crystal & space group & system & functional & result \\
\hline
orthorhombic SnAcGe & Cmmm & (1 5 1) facet & r2SCAN & work function φ 3.07 eV \\
hexagonal Mg₂Sc₃Ca & P-6m2 & - & r²SCAN+rVV10 & cell volume per atom 26.5 Å^3/atom \\
Hf17Ge18 & P21 & (001) surface & the study of adsorption in HSE06 (starting from r²SCAN's structures) & adsorption energy E_ads of N at the HSE06 level -0.98 eV \\
triclinic CdMgCa₃O₅ & P1 & - & r2SCAN & total magnetic moment per atom 0.00 μB per atom \\
HgInGaSnP4 & I-4 & - & DD-RSH-CAM with spin-orbit coupling & computed electronic band gap 1.17 eV \\
alpha-LiUO₆As & P-1 & - & HSE06 & computed electronic band gap 4.56 eV \\
monoclinic NbGa₅La₃O₁₄ & C2 & - & r2SCAN & enthalpy of formation -2.74 eV/atom \\
Ni3InSnS2 & C2/m & - & r2SCAN & shear modulus G 17 GPa; modulus of elasticity 46 GPa \\
AcCo2Si2 & P4/nmm & (103) surface & r2SCAN & work function φ 3.72 eV \\
triclinic W₃PoTe₁₂O₄₈ & P-1 & - & r²SCANh & total magnetic moment per atom 0.00 μB per atom \\
Lu2TlB3 & P-3m1 & - & r²SCAN+rVV10 & density 11.22 g cm⁻³; energy above the convex hull of competing phases 68 meV/atom; cohesive energy E_c 5.67 eV/atom; density of states at the Fermi energy 0.41 per eV per atom \\
orthorhombic Ge₈AsTe & Cmc2₁ & - & r²SCAN+D4 & shear modulus G 24 GPa; modulus of elasticity 60 GPa \\